| compound | symmetry | case | functional | remark | γ_surf [J m-2] |
|---|---|---|---|---|---|
| orthorhombic Ga₂AlAs₃ | Imm2 | (010) surface, 12.1 Å film | PBE+rVV10L | doubtful: it includes the strain energy of another functional's geometry | 0.70 |
| rhombohedral Al₂NP | R3m | (112̄0) surface, 6.9 Å film | DFT (PBE) | doubtful: it includes the strain energy of another functional's geometry | 0.48 |